Computed values

When In1 Pd4 Sb3(010) surface (Imm2) (5.6 Å thick) is calculated with MS-B86bl (remark: doubtful), the density of states within about 0.2 eV of the Fermi energy is 0.889 states/eV per atom.

We ran DFT-PBEsol on a hafnium-on-titanium substitution (site 1 of 3) in Ni3 Ti4 (R-3) (1 out of 16) and found that its density of states within about 0.4 eV of the Fermi energy is 1.299 states/eV per atom.

When the neutral barium vacancy (15-fold site) in Ba3 Ga2 (P4/mbm) (40-atom host supercell, Ba-rich regime) is calculated with PET-OMat-S (machine-learned potential), the energy of formation is 1.28 eV.

When Hf1 S6 Se2 Zr3 (Cm) is calculated with rVV10, the bulk modulus B is 38 GPa.

We ran DFT-HSE06 on a silver-on-arsenic substitution in As1 Cu3 Se4 (I-42m) (1 out of 4) and found that its density of states within about 0.4 eV of the Fermi energy is 0.286 states/eV per atom.

When Au1 Cu1 Ga1 Sc1(110) surface (F-43m) (6.7 Å thick) is calculated with DFT-r2SCAN, the surface energy is 1.24 J/m^2.

We ran HSE12 on S4 Sc3 (I4/mmm) and found that its density of states within about 0.4 eV of the Fermi energy is 0.222 states/eV per atom.

We ran r2SCAN+rVV10 on a vanadium-on-tungsten substitution (next to 1 S and 5 Se) in S3 Se5 Ta1 W3 (P1) (1 out of 6) and found that its energy of substitution is -0.30 eV.

We ran BLYP on O3 S1 Zn4(100) surface (I-42m) (7.2 Å thick) and found that its calculated energy gap is 0.32 eV.

We ran PBEsol+DMFT on a niobium-on-silicon substitution (site 2 of 5) in 15R-SiC (1 out of 20) and found that its highest long-lived on-site d-electron moment in the paramagnetic (PM) phase is 0.525 μB and its instantaneous d-shell moment (maximum over sites) is 1.685 μB.

We ran SG4 on a platinum-on-palladium substitution (next to 8 Ag and 4 Pd) in Ag5 Pd4 (C2/m) (1 out of 16) and found that its density of states within about 0.4 eV of the Fermi energy is 0.543 states/eV per atom.

We ran DFT-HSE06 on a neutral N interstitial in VNi2Ga (P63/mmc) (32-atom cell) and found that its density of states within about 0.4 eV of the Fermi energy is 0.406 states/eV per atom.

When Cl6 Cu2 Mo1 (R-3) is calculated with PBEsol+SOC, the calculated energy gap is 0.00 eV.

We ran r2SCAN+SOC on a tin-on-arsenic substitution (8-fold site) in Ag4 As3 Sb1 Sr2 (C222) (1 out of 9) (remark: doubtful: it includes the strain energy of another functional's geometry) and found that its energy of substitution is 0.10 eV.

When a phosphorus-on-tellurium substitution (8-fold site) in Co2 Te2 Y7 (Imm2) (1 out of 6) is calculated with DFT-HSE06, the energy of substitution is 0.25 eV.

We ran WC on a neutral carbon interstitial defect in Ni3 Zn4 (P6_3/m) (supercell of 28 atoms) and found that its density of states within about 0.4 eV of the Fermi energy is 0.483 states/eV per atom.

We ran DFT-PBEsol on Ba1 Ge2 Mn2(101) surface (I4/mmm) (7.7 Å thick) and found that its work function φ is 3.48 eV.

When an aluminum-on-gallium substitution (8-fold site) in Ga3 Ni1 Pt4 Y2 (C222) (1 out of 9) is calculated with DFT-r2SCAN, the density of states within about 0.4 eV of the Fermi energy is 0.515 states/eV per atom.

We ran DFT-HSE06 on Cd3 Zr1(111) surface (Pm-3m) (7.5 Å thick) and found that its density of states within about 0.2 eV of the Fermi energy is 0.763 states/eV per atom.

We ran DFT (LDA) on the neutral silicon vacancy in Ni2 Pd1 Si2 (P4/mbm) (30-atom supercell, elemental reference states) (remark: doubtful: it includes the strain energy of another functional's geometry) and found that its energy of formation is 1.85 eV.

When a free-standing 2D crystal of Hf1 Se6 Ti1 V1 (Cm) (1L) is calculated with vdW-DF-cx, the magnetization M is 0.13 Bohr magnetons per atom.

When Ag2 Al9 Fe1 Ti4 (Cm) (closely spaced impurity pair) is calculated with MACE-MPA-0 (machine-learned potential), the energy change ΔE on forming the pair from isolated defects is 0.195 eV.

We ran DFT-PBEsol on Pt5 Ti1 V4(110) surface (P4/mmm) (3.8 Å thick) and found that its surface energy is 2.67 J/m^2.

We ran mBJ on a hafnium-on-lutetium substitution in H6 Lu1 Na1 Ru1 (F-43m) (1 out of 4) (remark: doubtful: the moment doesn't fit the electron count, so bands are partly filled on this k-mesh) and found that its M_tot per cell is 0.643 μB and its max. atomic spin moment ms is 0.088 μB.

We ran DFT-r2SCAN on an iron-on-aluminum substitution (site 2 of 5) in Al3 Ti1 (I4/mmm) (with 8.33% iron) and found that its density of states within about 0.4 eV of the Fermi energy is 0.424 states/eV per atom, its spin polarization P close to the Fermi level is 1.37 %, its M_tot per cell is 2.109 μB and its max. atomic spin moment ms is 2.571 μB.

When a (001)-oriented slab of Ce1 Cl1 Te1 (roughly 8 Å in thickness, outermost Te sites occupied by Se) is calculated with PBEsol+SOC, the work function φ is 4.61 eV.

When Bi2Sb2S2Te3Se (Cm) is calculated with DFT (LDA) (remark: doubtful: it includes the strain energy of another functional's geometry), the excess enthalpy over a mechanical mixture of Cm BiSbSTe2 and Cm BiSbSSe2 is 12.46 meV per atom.

When the neutral titanium vacancy (site 2 of 2) in Al1 Co2 Cu2 Ga1 Ti2 (P-4m2) (32-atom supercell, elemental reference states) is calculated with PET-OMat-S (machine-learned potential), the energy of formation is 1.20 eV.

We ran HSE06+D3(BJ) on an antimony-on-selenium substitution (site 3 of 5) in Se10 Sn4 Ti1 (P-3m1) (with 2.5% antimony) and found that its calculated gap between the highest occupied and lowest unoccupied levels is 0.000 eV and its calculated max. energy gap near EF is 0.285 eV.

When orthorhombic perovskite PbZrO3 (Pbam) is calculated with DFT-PBEsol, the calculated max. energy gap near EF is 2.675 eV and the calculated gap between the highest occupied and lowest unoccupied levels is 2.675 eV.

We ran DFT-r2SCAN on a platinum-on-cobalt substitution (next to 8 Si) in Co3 Si5 V1 (I-4m2) (1 out of 12) and found that its energy of substitution is -0.53 eV.

When the (110) surface of Ti2GaGe3 (Amm2) (7.7 Å film) is calculated with OFR2 (remark: doubtful: it includes the strain energy of another functional's geometry), the surface energy is 1.38 J/m^2.